formula; space group; functional; result
AsAu2Ba2P; Amm2; r2SCAN; "crystal density 8.028 g/cm^3; mean nearest-neighbour distance 2.878 Å; mean Au–neighbor distance (3 nearest neighbors) 2.601 Å"
Ge3Sc2Se2Te4; R3m; r²SCAN+rVV10; "crystal density 5.497 g/cm^3; mean nearest-neighbour distance 2.754 Å; lattice constant a 3.985 Å; c-axis lattice parameter 64.33 Å; average of the 6 shortest interatomic distances from the Sc site 2.903 Å"